First-principles data

Q: What does DFT-PBE give for CNbTa(11-20) surface (P3m1, no. 156) (6.3 Å film)?
A: The work function is 3.5 eV.

Q: What does DFT (LDA) give for the (11-20) surface of Ni2AuInBi (P3m1) (4.4 Å film)?
A: The density of states within about 0.2 eV of the Fermi level is 0.673 states/eV per atom.